Calculated properties

Cu8Mo3SO19F (Pm) | DFT-HSE06 | crystallographic density Dx: 4.34 g/cm3 | decomposition energy (negative if stable): 83 meV atom⁻¹
beta-Ge3N4 (P6_3/m, hexagonal) | DFT-r2SCAN | crystallographic density Dx: 5.27 g/cm3 | decomposition energy (negative if stable): -155 meV atom⁻¹ | crystal binding energy relative to isolated atoms: 4.56 eV/atom [experimental value: Ge3N4 (phase not stated): density 5.25 g/cm³ (300 K)]
Ac6AgS5 (P4/mmm) | r²SCAN+rVV10 | crystallographic density Dx: 7.72 g/cm3 | crystal binding energy relative to isolated atoms: 5.41 eV/atom | DOS at EF: 0.444 per eV per atom
Al7AgF24 (P-1, triclinic) | r²SCAN0 | crystallographic density Dx: 3.62 g/cm3 | decomposition energy (negative if stable): 27 meV atom⁻¹